We ran RPBE//rev-vdW-DF2 on the reaction 3 Ir(Me-amd)(CO)2(g) + 5 SiH4(g) → Ir3Si5(s) + 3 CH3CHNCH3(g) + 3 HCN(g) + 6 CO(g) + 23/2 H2(g) (Me-amd: N,N'-dimethylacetamidinate) (remark: this method missed its lab check, putting depositions too far uphill) and found that its electronic contribution to the reaction energy is 3.43 eV, its ΔG_rxn (200 °C, each gas at 1 bar) is -7.22 eV, its ΔG_rxn (300 °C, each gas at 1 bar) is -9.15 eV and its ΔG_rxn (400 °C, each gas at 1 bar) is -11.10 eV.
When the reaction Ir(CH2CHCH2)(CO)3(g) + Al(C2H5)3(g) → IrAl(s) + 5/6 CH3CHCH2(g) + 13/4 C2H4(g) + 3 CO(g) + H2(g) is calculated with r2SCAN+rVV10//rev-vdW-DF2 (remark: this method missed its lab check, putting depositions too far uphill), the electronic contribution to the reaction energy is 2.54 eV, the ΔG_rxn (200 °C, each gas at 1 bar) is -1.88 eV, the ΔG_rxn (300 °C, each gas at 1 bar) is -2.69 eV and the ΔG_rxn (400 °C, each gas at 1 bar) is -3.49 eV.
When the reaction 3/2 Al(C2H5)3(g) + 1/2 [RhCl(CO)2]2(g) → RhAl(s) + 1/2 Al(C2H5)Cl2(g) + 2 C2H4(g) + 2 C2H6(g) + 2 CO(g) is calculated with optB88-vdW//rev-vdW-DF2 (remark: this method missed its lab check, putting depositions too far uphill), the electronic contribution to the reaction energy is -1.27 eV, the ΔG_rxn (200 °C, each gas at 1 bar) is -4.24 eV, the ΔG_rxn (300 °C, each gas at 1 bar) is -4.81 eV and the ΔG_rxn (400 °C, each gas at 1 bar) is -5.37 eV.
When the reaction Mo((CH3)3CN)2(N(CH3)2)2(g) + 12 H2O(g) → Mo(s) + 12 CO(g) + 27 H2(g) + 2 N2(g) is calculated with r2SCAN+rVV10//rev-vdW-DF2 (remark: this method missed its lab check, putting depositions too far uphill), the electronic contribution to the reaction energy is 28.83 eV, the ΔG_rxn (200 °C, each gas at 1 bar) is 5.61 eV, the ΔG_rxn (300 °C, each gas at 1 bar) is 2.00 eV and the ΔG_rxn (400 °C, each gas at 1 bar) is -1.67 eV.
We ran r2SCAN+rVV10//rev-vdW-DF2 on the reaction Co(CH2CHCH2)(CO)3(g) + 2 SiH3CH3(g) → CoSi2(s) + 3/2 C2H4(g) + C2H2(g) + 3 CO(g) + 9/2 H2(g) (remark: this method missed its lab check, putting depositions too far uphill) and found that its electronic contribution to the reaction energy is 5.48 eV, its ΔG_rxn (200 °C, each gas at 1 bar) is 0.59 eV, its ΔG_rxn (300 °C, each gas at 1 bar) is -0.28 eV and its ΔG_rxn (400 °C, each gas at 1 bar) is -1.16 eV.
When the reaction 5 Al(C2H5)3(g) + TiCl4(g) → TiAl(s) + 4 Al(C2H5)2Cl(g) + 7/2 C2H4(g) + 7/2 C2H6(g) is calculated with optB88-vdW//rev-vdW-DF2 (remark: this method missed its lab check, putting depositions too far uphill), the electronic contribution to the reaction energy is -0.16 eV, the ΔG_rxn (200 °C, each gas at 1 bar) is -3.38 eV, the ΔG_rxn (300 °C, each gas at 1 bar) is -4.03 eV and the ΔG_rxn (400 °C, each gas at 1 bar) is -4.64 eV.
When the reaction Cu(P(CH3)3)(acac)(g) + 3 Al(CH3)3(g) → CuAl2(s) + Al(acac)(CH3)2(g) + P(CH3)3(g) + 7/3 CH3CCH(g) + 35/6 H2(g) (acac: acetylacetonate) is calculated with optB88-vdW//rev-vdW-DF2 (remark: this method missed its lab check, putting depositions too far uphill), the electronic contribution to the reaction energy is 3.98 eV, the ΔG_rxn (200 °C, each gas at 1 bar) is 0.03 eV, the ΔG_rxn (300 °C, each gas at 1 bar) is -0.59 eV and the ΔG_rxn (400 °C, each gas at 1 bar) is -1.22 eV.
When the reaction RhCp(CO)2(g) + 10 HCOOH(g) → Rh(s) + 17 CO(g) + 15/2 H2(g) + 5 H2O(g) is calculated with RPBE//rev-vdW-DF2 (remark: this method missed its lab check, putting depositions too far uphill), the electronic contribution to the reaction energy is 14.26 eV, the ΔG_rxn (200 °C, each gas at 1 bar) is -0.72 eV, the ΔG_rxn (300 °C, each gas at 1 bar) is -3.32 eV and the ΔG_rxn (400 °C, each gas at 1 bar) is -5.94 eV.
We ran optB88-vdW//rev-vdW-DF2 on the reaction 1/2 NiSi(s) + SiH2I2(g) → 1/2 NiSi2(s) + 1/2 SiI4(g) + H2(g) (remark: not checked against measurements) and found that its electronic contribution to the reaction energy is -0.04 eV, its ΔG_rxn (200 °C, each gas at 1 bar) is -0.22 eV, its ΔG_rxn (300 °C, each gas at 1 bar) is -0.26 eV and its ΔG_rxn (400 °C, each gas at 1 bar) is -0.29 eV.
We ran optB88-vdW//rev-vdW-DF2 on the growth of solid Ru2Si3 from vapor-phase reactants (2 Ru(CO)5 + 6 SiH2I2 → Ru2Si3 + 3 SiI4↑ + 10 CO↑ + 6 H2↑) (remark: this method missed its lab check, putting depositions too far uphill) and found that its electronic contribution to the reaction energy is 3.52 eV, its ΔG_rxn (200 °C, each gas at 1 bar) is -3.36 eV, its ΔG_rxn (300 °C, each gas at 1 bar) is -4.65 eV and its ΔG_rxn (400 °C, each gas at 1 bar) is -5.93 eV.
We ran optB88-vdW//rev-vdW-DF2 on the reaction Ru(dmbd)(CO)3(g) + 5/4 CH3CH2OH(g) → Ru(s) + 5/4 dmbd(g) + 5/4 CH3CHO(g) + 3/2 CO2(g) (dmbd: 2,3-dimethylbutadiene) (remark: this method missed its lab check, putting depositions too far uphill) and found that its electronic contribution to the reaction energy is 0.17 eV, its ΔG_rxn (200 °C, each gas at 1 bar) is -1.06 eV, its ΔG_rxn (300 °C, each gas at 1 bar) is -1.29 eV and its ΔG_rxn (400 °C, each gas at 1 bar) is -1.51 eV.
We ran RPBE//rev-vdW-DF2 on the reaction IrCl(CO)3(g) + 1/2 Zn(C2H5)2(g) → Ir(s) + 1/2 ZnCl2(g) + 1/2 C2H4(g) + 1/2 C2H6(g) + 3 CO(g) (remark: this method missed its lab check, putting depositions too far uphill) and found that its electronic contribution to the reaction energy is 1.25 eV, its ΔG_rxn (200 °C, each gas at 1 bar) is -0.83 eV, its ΔG_rxn (300 °C, each gas at 1 bar) is -1.22 eV and its ΔG_rxn (400 °C, each gas at 1 bar) is -1.61 eV.
We ran r2SCAN+rVV10//rev-vdW-DF2 on the reaction Ru3(CO)12(g) → 3 Ru(s) + 6 C(s) + 6 CO2(g) (remark: this method missed its lab check, putting depositions too far uphill) and found that its electronic contribution to the reaction energy is -5.62 eV, its ΔG_rxn (200 °C, each gas at 1 bar) is -7.99 eV, its ΔG_rxn (300 °C, each gas at 1 bar) is -8.47 eV and its ΔG_rxn (400 °C, each gas at 1 bar) is -8.94 eV.
When the reaction Co(Me-amd)2(g) → Co(s) + 2 CH3CN(g) + 2 HCN(g) + H2(g) + 2 CH4(g) (Me-amd: N,N'-dimethylacetamidinate) is calculated with RPBE//rev-vdW-DF2 (remark: this method missed its lab check, putting depositions too far uphill), the electronic contribution to the reaction energy is 1.13 eV, the ΔG_rxn (200 °C, each gas at 1 bar) is -3.55 eV, the ΔG_rxn (300 °C, each gas at 1 bar) is -4.39 eV and the ΔG_rxn (400 °C, each gas at 1 bar) is -5.22 eV.
When the reaction 3 Rh(Me-amd)(CO)2(g) + 4/3 Si3H8(g) → Rh3Si4(s) + 3/2 CH3CHNCH3(g) + 3/2 CH3NCCH2(g) + 3 HCN(g) + 6 CO(g) + 25/3 H2(g) (Me-amd: N,N'-dimethylacetamidinate) is calculated with rev-vdW-DF2 (remark: this method missed its lab check, putting depositions too far uphill), the electronic contribution to the reaction energy is 5.66 eV, the ΔG_rxn (200 °C, each gas at 1 bar) is -5.77 eV, the ΔG_rxn (300 °C, each gas at 1 bar) is -7.81 eV and the ΔG_rxn (400 °C, each gas at 1 bar) is -9.86 eV.
We ran optB88-vdW//rev-vdW-DF2 on TiBr4(g) + 4 SiH2I2(g) → TiSi2(s) + 2 SiI2(g) + 4 HBr(g) + 4 HI(g) (remark: this method missed its lab check, putting depositions too far uphill) and found that its electronic contribution to the reaction energy is 8.68 eV, its ΔG_rxn (200 °C, each gas at 1 bar) is 5.26 eV, its ΔG_rxn (300 °C, each gas at 1 bar) is 4.63 eV and its ΔG_rxn (400 °C, each gas at 1 bar) is 3.99 eV.
We ran optB88-vdW//rev-vdW-DF2 on the reaction Ti(C6H6)2(g) + 3/2 [Al(N(CH3)2)3]2(g) → Al3Ti(s) + 2 C6H6(g) + 9 CH3NCH2(g) + 9/2 H2(g) (remark: this method missed its lab check, putting depositions too far uphill) and found that its electronic contribution to the reaction energy is 15.03 eV, its ΔG_rxn (200 °C, each gas at 1 bar) is 3.76 eV, its ΔG_rxn (300 °C, each gas at 1 bar) is 1.77 eV and its ΔG_rxn (400 °C, each gas at 1 bar) is -0.24 eV.
We ran RPBE//rev-vdW-DF2 on the reaction [CuCl]4(g) → 4 CuCl(s) (remark: this method missed its lab check, putting depositions too far uphill) and found that its electronic contribution to the reaction energy is 1.23 eV, its ΔG_rxn (200 °C, each gas at 1 bar) is 2.03 eV, its ΔG_rxn (300 °C, each gas at 1 bar) is 2.17 eV and its ΔG_rxn (400 °C, each gas at 1 bar) is 2.32 eV.
When the reaction Mo((CH3)3CN)2(N(CH3)2)2(g) + 2 SiH3CH3(g) → MoSi2(s) + 2 CH3C(CH2)CH3(g) + 2 CH3NCH2(g) + 2 HCN(g) + 7 H2(g) is calculated with RPBE//rev-vdW-DF2 (remark: this method missed its lab check, putting depositions too far uphill), the electronic contribution to the reaction energy is 5.36 eV, the ΔG_rxn (200 °C, each gas at 1 bar) is -2.28 eV, the ΔG_rxn (300 °C, each gas at 1 bar) is -3.60 eV and the ΔG_rxn (400 °C, each gas at 1 bar) is -4.94 eV.
When the reaction WBr5(g) + 9/2 SiH4(g) → WSi2(s) + 5/2 SiBr2(g) + 9 H2(g) is calculated with optB88-vdW//rev-vdW-DF2 (remark: this method missed its lab check, putting depositions too far uphill), the electronic contribution to the reaction energy is -0.30 eV, the ΔG_rxn (200 °C, each gas at 1 bar) is -4.03 eV, the ΔG_rxn (300 °C, each gas at 1 bar) is -4.73 eV and the ΔG_rxn (400 °C, each gas at 1 bar) is -5.45 eV.
We ran rev-vdW-DF2 on the reaction 1/2 [RuF5]2(g) + 9/2 SiH3Cl(g) → RuSi(s) + 5/4 SiF4(g) + 9/4 SiCl2(g) + 27/4 H2(g) (remark: this method missed its lab check, putting depositions too far uphill) and found that its electronic contribution to the reaction energy is -8.35 eV, its ΔG_rxn (200 °C, each gas at 1 bar) is -11.57 eV, its ΔG_rxn (300 °C, each gas at 1 bar) is -12.17 eV and its ΔG_rxn (400 °C, each gas at 1 bar) is -12.77 eV.
When the reaction 2 Co(iPr-dad)2(g) + SiCl4(g) → Co2Si(s) + 4 CH3CN(g) + 2 C2H4(g) + 10 C2H2(g) + 4 H2(g) + 4 HCl(g) + 4 NH3(g) (iPr-dad: 1,4-diisopropyl-1,4-diazabutadiene) is calculated with RPBE//rev-vdW-DF2 (remark: this method missed its lab check, putting depositions too far uphill), the electronic contribution to the reaction energy is 26.48 eV, the ΔG_rxn (200 °C, each gas at 1 bar) is 4.83 eV, the ΔG_rxn (300 °C, each gas at 1 bar) is 0.92 eV and the ΔG_rxn (400 °C, each gas at 1 bar) is -2.99 eV.
When the reaction Ta((CH3)3CN)(N(CH3)2)3(g) + 9/2 [AlH(CH3)2]2(g) → Al3Ta(s) + 6 Al(CH3)3(g) + (CH3)3CNH2(g) + 3 CH3NCH2(g) + 5 H2(g) is calculated with r2SCAN+rVV10//rev-vdW-DF2 (remark: this method missed its lab check, putting depositions too far uphill), the electronic contribution to the reaction energy is 6.37 eV, the ΔG_rxn (200 °C, each gas at 1 bar) is -0.79 eV, the ΔG_rxn (300 °C, each gas at 1 bar) is -2.13 eV and the ΔG_rxn (400 °C, each gas at 1 bar) is -3.48 eV.
When the reaction Ni(dmap)2(g) + 2 SiH2I2(g) → NiSi2(s) + 2 CH3N(CH3)CH2C(CH3)O(g) + H2(g) + 4 HI(g) (dmap: 1-dimethylamino-2-propoxide) is calculated with rev-vdW-DF2 (remark: this method missed its lab check, putting depositions too far uphill), the electronic contribution to the reaction energy is 2.26 eV, the ΔG_rxn (200 °C, each gas at 1 bar) is -1.21 eV, the ΔG_rxn (300 °C, each gas at 1 bar) is -1.83 eV and the ΔG_rxn (400 °C, each gas at 1 bar) is -2.45 eV.